Calculated properties

* InAlO₃ [No. 161]: SevenNet-0+D3(BJ) (machine-learned potential) frequency of the lowest Γ-point optical mode (negative values denote imaginary frequencies) 139.7 cm⁻¹
* L12 Fe₃Ge: SevenNet-l3i5 (machine-learned potential) frequency of the lowest Γ-point optical mode (negative values denote imaginary frequencies) 122.1 cm⁻¹
* GaScO₃ [No. 167]: GGA-PBEsol frequency of the lowest Γ-point optical mode (negative values denote imaginary frequencies) -103.7 cm⁻¹
* tetradymite-type Sb2SeTe2 [R-3m], +2.4% uniaxial strain along [0001]: DFT-LDA frequency of the lowest Γ-point optical mode (negative values denote imaginary frequencies) 48.68 cm⁻¹
* alpha-NiS, +2.4% biaxial strain parallel to (0001): r²SCAN frequency of the lowest Γ-point optical mode (negative values denote imaginary frequencies) 75.45 cm⁻¹
* In₃Sn₂ [No. 69]: DFT-LDA frequency of the lowest Γ-point optical mode (negative values denote imaginary frequencies) 12.35 cm⁻¹
* anti-CdCl2-type Cs₂O, +2.4% biaxial strain parallel to (0001): GGA-PBEsol frequency of the lowest Γ-point optical mode (negative values denote imaginary frequencies) 49.53 cm⁻¹, one-third of the trace of the high-frequency dielectric tensor 4.483, static refractive index n(0) averaged over directions 2.117
* CdFe₂O₄ [No. 141]: PET-OMat-S (machine-learned potential) (remark: doubtful) frequency of the lowest Γ-point optical mode (negative values denote imaginary frequencies) 114.0 cm⁻¹
* Fe₂RuPd [No. 123]: MACE-MPA-0 (machine-learned potential) (remark: not the ground state) frequency of the lowest Γ-point optical mode (negative values denote imaginary frequencies) 91.25 cm⁻¹
* Na₃BiO₄ [No. 121]: DFT-LDA frequency of the lowest Γ-point optical mode (negative values denote imaginary frequencies) 131.3 cm⁻¹
* CdZnTiSe₄ [No. 82]: PET-OMAD-S (machine-learned potential) frequency of the lowest Γ-point optical mode (negative values denote imaginary frequencies) 56.80 cm⁻¹
* InSb, +1.5% biaxial strain parallel to (001): DFT-LDA frequency of the lowest Γ-point optical mode (negative values denote imaginary frequencies) 174.9 cm⁻¹